Calculated properties

AgCd$_2$GaO$_4$ (I$\bar{4}$2m, No. 121) | DFT (r2SCAN) | Ga 4p orbital occupancy per atom: 0.8 | occupied Ga 4p band center relative to the Fermi level: -3.95 eV | O 2p orbital occupancy per atom: 5.2 | occupied O 2p band center relative to the Fermi level: -2.84 eV
CaAlSnH (P3m1, No. 156) | r2SCAN shifted to the HSE06 gap | refractive index n (λ → ∞): 3.60 | high-frequency relative permittivity: 12.9 | n at 589 nm: 4.88 | zero-frequency electronic birefringence Δn(0): 0.449 | birefringence Δn at 589 nm: 0.919 | photon energy at which the direct absorption coefficient reaches 1 μm⁻¹: 1.66 eV
Ca$_8$PtSn$_2$ (C2/m, No. 12) | DFT (r2SCAN) | DOS at the Fermi level (SOC included): 0.31 per eV per atom
LaYSe$_3$ (Pnma, No. 62) | r2SCAN+rVV10 | atomic volume: 26.2 Å³ per atom
NaAg$_2$InF$_8$ (I422, No. 97) | hybrid DFT (HSE06) | theoretical minimum vertical gap between the valence and conduction bands: 3.15 eV
Y$_2$Ir$_3$Ge (R$\bar{3}$m, No. 166) | DFT (r2SCAN) | Ge 4p orbital occupancy per atom: 2.8 | occupied Ge 4p band center relative to the Fermi level: -4.42 eV
Ca$_2$Ag$_3$Ga$_4$Sn (P$\bar{4}$m2, No. 115) | DFT (r2SCAN) | absorption cross section per unit volume of a small sphere in water from 400 to 700 nm: 16 μm²/μm³ | absorption cross section per unit volume of a small sphere in water from 700 to 1350 nm: 6.9 μm²/μm³
Mg5CuZn (P4/mmm) | DFT (r2SCAN) | λ at the reflectance dip: 720 nm | reflectivity at the dip: 71 %